Calculated properties

Calculations on hafnium-site cobalt (CoHf) in m-hafnia (charge +1, spin 1, about C1 symmetry, nucleus: Hf with 7 O at 2.03 to 2.24 Å, 3.11 Å from the atom with the most spin) with PBEsol on HSE06 geometries (remark: a lower, rearranged state exists; the ground state is unsure; another electronic state than HSE06's) yield a net spin on the atom (in its Voronoi cell) of -0.003 electrons.